Computed values

Formula, Symmetry, System, Method, Remark, Conduction-band effective mass [mₑ]
cubic MoO6Sr2Zn, -, -3% biaxial strain in the (110) plane, LDA (VWN), doubtful, 1.45
Al5InSe3Te3, -, isolated sheet, PBEsol, -, 0.33
MgS4SeZn4, R3m, "+1.5% uniaxial strain along [1-100], other dimensions held", LDA, -, 0.16
CdTe2Zn, P3m1, "+1.5% biaxial strain in the (0001) plane, other dimensions held", PBEsol+D3, -, 0.09